Calculated properties

compound, system, functional, remark, result
amorphous In2O3, "In atom (bonded to 5 O at 2.08 to 2.17 Å), defect-free, quenched sample 2", DFT (r2SCAN), "such values missed their lab check, which had only other elements; a learned potential made the glass", nuclear quadrupole interaction constant C_Q(¹¹⁵In) 204 MHz; electric-field-gradient (EFG) asymmetry η 0.42
wurtzite-structure AlN with 8.33% of its cation sites occupied by Sc, "zero stress, single Al₄₄Sc₄N₄₈ SQS, homogeneous polarization switching via the nonpolar h-BN-like phase", DFT (LDA), -, "c-axis spontaneous polarization, half the polarization change on switching 130.2 μC cm⁻²"
amorphous InGaZnO_x (In/Ga/Zn molar ratio 1/3/6), "O atom (bonded to 2 Ga and 2 Zn; 2.81 Å from the defect) at interstitial H (charge -1; as H on metal; nearest metals Ga at 1.6 Å, Zn at 1.9 Å, Zn at 2.6 Å, Ga at 2.7 Å and Ga at 3.1 Å)", LAK on r2SCAN geometries, such values missed their lab check; a learned potential made the glass; usually not the lowest form at this charge, ¹⁷O quadrupolar coupling constant C_Q 1.29 MHz
breaking of the germanium-germanium bond in GeH₂(OH)-GeH₃ (a molecular model of germanium) by the HF₂⁻ ion in water, "3 additional explicit water molecules, 1 M etchant, associative pathway, not the lowest path found", PBE0-D3(BJ)/SMD//B3LYP-D4, this method missed its lab check; ωB97M-V's barriers for Ge and SiGe are far above those from measured etch rates, largest free energy barrier at 25 °C measured from the reactants or any preceding minimum 125.1 kJ mol⁻¹